- GaN, defect pair of a lithium-for-gallium substitution and a manganese-for-gallium substitution, charge -2, spin 2, about Cs symmetry, nucleus: Ga with 4 N at 1.91 to 1.95 Å, 3.22 Å from the atom with the most spin: PBEsol on HSE06 geometries (remark: the isotropic part lacks core polarization) isotropic ⁶⁹Ga hyperfine coupling a 17.3 MHz, axial ⁶⁹Ga hyperfine coupling b (A∥ = a + 2b) 0.96 MHz